Calculated properties

According to PBEsol, Co5Ni4CuAg2 [#8] has a ρ_calc of 9.662 g/cm³, a ⟨dNN⟩ of 2.426 Å, a lattice constant a of 9.426 Å, a cell length b of 2.546 Å, a lattice constant c of 12.04 Å and a β (conventional cell) of 105.8 °.
At the HSE06 level, SrCa2In2As4 [C2/m] shows a ρ_calc of 4.391 g/cm³, a ⟨dNN⟩ of 2.748 Å, a lattice constant a of 14.42 Å, a cell length b of 4.284 Å, a lattice constant c of 10.96 Å and a β (conventional cell) of 128.9 °.
According to r2SCAN, LaPdGa2Al4 [#123] has a ρ_calc of 5.418 g/cm³, a ⟨dNN⟩ of 2.614 Å and an average distance from Pd to its 8 nearest neighbors of 2.555 Å.
According to HSE06, Ru4SbAs3S4 [#1] has a ρ_calc of 7.381 g/cm³, a ⟨dNN⟩ of 2.342 Å, a lattice constant a of 5.962 Å, a cell length b of 5.946 Å, a lattice constant c of 6.046 Å and an average distance from As to its 4 nearest neighbors of 2.450 Å.
According to r2SCAN, NbV3O10 [#1] has a ρ_calc of 3.805 g/cm³, a ⟨dNN⟩ of 1.723 Å, a lattice constant a of 5.461 Å, a cell length b of 5.462 Å, a lattice constant c of 6.244 Å and an average distance from Nb to its 6 nearest neighbors of 2.037 Å.
According to r2SCAN, Ga2AlInAs2Sb2 [#12] has a ρ_calc of 5.026 g/cm³, a ⟨dNN⟩ of 2.569 Å, a lattice constant a of 14.82 Å, a cell length b of 8.521 Å, a lattice constant c of 8.647 Å and a β (conventional cell) of 125.3 °.
At the PBEsol level, Mg3HfTi2Pd6 [#65] shows a ρ_calc of 8.446 g/cm³, a ⟨dNN⟩ of 2.703 Å, a lattice constant a of 4.432 Å, a cell length b of 13.29 Å, a lattice constant c of 6.581 Å and an average distance from Hf to its 8 nearest neighbors of 2.731 Å.
At the HSE06 level, Li2Pb2S3 [#12] shows a ρ_calc of 5.359 g/cm³, a ⟨dNN⟩ of 2.495 Å, a lattice constant a of 13.44 Å, a cell length b of 4.161 Å, a lattice constant c of 6.597 Å and a β (conventional cell) of 118.2 °.
According to r2SCAN, Mg4SnSeS2Te2 [#6] has a ρ_calc of 4.460 g/cm³, a ⟨dNN⟩ of 2.749 Å, a lattice constant a of 6.893 Å, a cell length b of 3.991 Å, a lattice constant c of 16.79 Å and a β (conventional cell) of 98.02 °.
According to r2SCAN+rVV10, ZnCdSn2S2Cl4 [#12] has a ρ_calc of 4.394 g/cm³, a ⟨dNN⟩ of 2.554 Å, a lattice constant a of 12.86 Å, a cell length b of 3.932 Å, a lattice constant c of 9.293 Å and a β (conventional cell) of 92.15 °.
At the r2SCAN level, CsRb2TaS2Se2 [#42] shows a ρ_calc of 4.041 g/cm³, a ⟨dNN⟩ of 2.711 Å, a lattice constant a of 10.41 Å, a cell length b of 12.63 Å, a lattice constant c of 8.841 Å and an average distance from Rb to its 6 nearest neighbors of 3.480 Å.
At the PBEsol level, LiAgSc2Se4 [I-4] shows a ρ_calc of 4.134 g/cm³, a ⟨dNN⟩ of 2.560 Å, a lattice constant a of 5.933 Å, a lattice constant c of 11.88 Å and an average distance from Sc to its 4 nearest neighbors of 2.555 Å.
According to r2SCAN, NiPd5C2 [#5] has a ρ_calc of 10.12 g/cm³, a ⟨dNN⟩ of 1.985 Å, a lattice constant a of 8.535 Å, a cell length b of 5.066 Å, a lattice constant c of 5.586 Å and a β (conventional cell) of 123.4 °.
At the r2SCAN level, Ga4Bi3SbS8 [#166] shows a ρ_calc of 5.722 g/cm³, a ⟨dNN⟩ of 2.836 Å, a lattice constant a of 8.084 Å, a lattice constant c of 19.75 Å, an average distance from Bi to its 6 nearest neighbors of 2.851 Å and an average distance from Sb to its 6 nearest neighbors of 2.805 Å.
According to r2SCAN, Ti6P2O [C2/m] has a ρ_calc of 4.889 g/cm³, a ⟨dNN⟩ of 2.270 Å, a lattice constant a of 9.835 Å, a cell length b of 3.280 Å, a lattice constant c of 7.689 Å and a β (conventional cell) of 91.21 °.
At the PBEsol level, Fe2Pd6CuAg [Cm] shows a ρ_calc of 10.97 g/cm³, a ⟨dNN⟩ of 2.617 Å, a lattice constant a of 11.27 Å, a cell length b of 2.747 Å, a lattice constant c of 9.128 Å and a β (conventional cell) of 99.36 °.